DFT results

Calculations on orthorhombic V₃BC (Cmcm) with PBEsol yield a longitudinal speed of sound in a polycrystal of 9.212 km/s, a transverse speed of sound in a polycrystal of 5.376 km/s and an elastic Debye temperature of 827.2 K.

With HSE06, we obtain for the (11-20) surface of CdAlSbSe (R3m) (10.8 Å film) a calculated band gap of 1.9 eV.

Calculations on the (001) surface of Ca3InN3 (Cmcm) (12.5 Å film) with PBEsol yield an ionization potential of 3.6 eV.

Calculations on trigonal PbMnTeO₆(112̄0) (P312) (7.7 Å thin film) with HISS (remark: not the ground state) yield a largest spin moment on one atom of 2.768 μB.

With r²SCAN+SOC, we obtain for a Lu substitutional on Ta (Lu(Ta)) (site 1 of 2) in 6R-TaS₂ (R3m) (on 1 of 8 sublattice sites) (remark: doubtful: it includes the strain energy of another functional's geometry) a substitution energy of -1.6 eV.

Calculations on the (001) face of cubic Ni₄AgS₈ (nickel silver sulfide) (F4̄3m) (9.6 Å thin film) with MS-B86bl yield a work function of 5.4 eV.

Calculations on the (010) face of monoclinic Y₅ScN₆ (yttrium scandium nitride) (C2/m) (5.1 Å thin film) with HISS yield an ionization potential of 2.8 eV.

With OFR2, we obtain for a Zr substitutional on Nb (Zr(Nb)) in tetragonal SrNbIr intermetallic (P4/nmm) (on 1 of 8 sublattice sites) (remark: doubtful: it includes the strain energy of another functional's geometry) a substitution energy of -0.6 eV.

Calculations on the (010) face of monoclinic Sr₂AgAl intermetallic (P2₁/m) (9.3 Å thin film) with LDA yield a work function of 2.2 eV.

With r2SCAN, we obtain for a neutral native Se interstitial (Seᵢ) in monoclinic Pb₃SSe₂ (C2/c) (36-atom supercell, elemental reference states) a defect formation energy of 1.6 eV.

Calculations on C40 TaGe₂ with r2SCAN yield a density of states within about 0.2 eV of the Fermi level of 0.342 states/eV per atom.

With HSE06, we obtain for Cs7KCd4Pb4 (Cm) (close pair) (remark: doubtful) an interaction energy of the pair (negative for attraction) of 0.045 eV.

With optB88-vdW, we obtain for triclinic ordered RbTe₀.₅Se₀.₅S₂ (P1) a volume of 31 Å³ per atom.

With r2SCAN, we obtain for the (010) face of monoclinic BiGaSe₃ (bismuth gallium selenide) (P2₁/m) (11.7 Å thin film) an electron affinity of 4.2 eV.

Calculations on orthorhombic In₄AlGaP₃Sb₃ (Pmm2) with r2SCAN yield a bulk modulus of 58 GPa.

Calculations on triclinic AuAg₃Rb₂Cs₂S₂Se₂ (P1) with HSE06 (remark: doubtful: the cells may differ in a second way, such as a distortion that only some of them made, so their differences needn't come from the stated change) yield a density of 4.169 g/cm³.

With r2SCAN, we obtain for a neutral vacancy on the Ga sublattice (V(Ga)) (site 7 of 8) in trigonal ordered GaP₀.₂₅As₀.₃₇₅Sb₀.₃₇₅ (P3m1) (48-atom supercell) a mean outward shift of the defect site's first shell of neighbours of 0.015 Å and a largest shift of a host atom of 0.164 Å.

With PBEsol, we obtain for the (101̄1) face of trigonal Co₃Si₂ (cobalt silicide) (P3̄m1) (8.0 Å thin film) a work function of 4.8 eV.

Calculations on rhombohedral LaSrTeSe(112̄0) (R3m) (8.8 Å thin film) with PBEsol yield a surface energy of 0.8 J/m².

Calculations on a P substitutional on Se (P(Se)) (6-fold site) in monoclinic CsGaSe₂ (cesium gallium selenide) (C2) (on 1 of 16 sublattice sites) with PBEsol yield a net spin moment of the cell of 1 μB and a largest spin moment on one atom of 0.403 μB.

With LAK, we obtain for Cd substituting for In in InAl3N4 (Cmmm) (1 in 4) a calculated widest gap near the Fermi level of 3.629 eV and a calculated gap between filled and empty levels of 0.000 eV.

With SCAN0, we obtain for a neutral vacancy on the In sublattice (V(In)) (site 1 of 2) in trigonal Ga₆In₂N₇As (P3m1) (48-atom supercell) (remark: doubtful: the moment doesn't fit the electron count, so bands are partly filled on this k-mesh) a net spin moment of the cell of 2 μB and a largest spin moment on one atom of 0.535 μB.

With r2SCAN, we obtain for As substituting for O (4-fold site) in A-type Y2O3 (P-3m1) (11.1% As) a net spin moment of the cell of 1 μB and a largest spin moment on one atom of 0.398 μB.

With HSE06, we obtain for a P substitutional on Se (P(Se)) (next to 1 Ge, 3 Li and 2 Zr) in monoclinic Li₂GeZrSe₄ (P2/m) (on 1 of 16 sublattice sites) a calculated widest gap near the Fermi level of 0.350 eV and a calculated gap between filled and empty levels of 0.000 eV.